Experiment gives Cr2S3 (phase not stated) a formation enthalpy of -110 kcal/mol (298 K). According to r²SCAN, rhombohedral Cr2S3 (R-3, rhombohedral) has a ΔE_f of -1.06 eV per atom. According to r²SCAN, TcIrSi3 (P-4c2) has a ΔE_f of -0.58 eV per atom. According to r²SCAN, Y2Cu9Zn8 (R-3m) has a ΔE_f of -0.24 eV per atom. According to r²SCAN, SrAl4C2N2 (P42/m, tetragonal) has a ΔE_f of -0.82 eV per atom.